First-principles data

At the PBEsol + Landauer transport level, the Mn-decorated Σ9 (114)[1-10] symmetric tilt grain boundary in bcc Mo (solute in place of Mo, solute density per area 4.75 nm⁻²) (remark: the same calculation in r2SCAN missed its lab check on pure metals' clean boundaries; what a magnetic solute adds depends strongly on the functional; the functionals differ on the solute's moment; may not be converged; its magnetic state is unsure) shows a change in specific resistance relative to the clean grain boundary of 0.011 fΩ m², an areal resistance of 0.850 fΩ m², a ⟨R⟩, average electron reflection probability of 51.8 % and a Landauer conductance per unit area of 0.6099 ×10¹⁵ S/m².
At the LAK + Landauer transport level, interstitial O at the asymmetric 64° grain boundary (8 -9 1 12)/(3 2 -5 -18) in hcp Ru (site ranked 82 of 159 from the most stable by a learned potential, 0.8 solute atoms per nm²) (remark: the same calculation in r2SCAN missed its lab check on pure metals' clean boundaries) shows a change in specific resistance relative to the clean grain boundary of 0.025 fΩ m², an areal resistance of 0.724 fΩ m², a mean reflection coefficient for electrons arriving from the (8 -9 1 12) grain of 54.7 %, a mean reflection coefficient for electrons arriving from the (3 2 -5 -18) grain of 56.6 % and a Landauer conductance per unit area of 0.7687 ×10¹⁵ S/m².
According to r²SCAN + Landauer transport, N at the Σ5 (210)[001] symmetric tilt grain boundary in fcc Cu (interstitial site, solute coverage 3.5 atoms/nm²) (remark: this method missed its lab check on pure metals' clean boundaries; the solute changed the boundary's structure) has a change in specific resistance relative to the clean grain boundary of 0.546 fΩ m², an areal resistance of 0.688 fΩ m², a ⟨R⟩, average electron reflection probability of 44.3 % and a Landauer conductance per unit area of 0.6447 ×10¹⁵ S/m².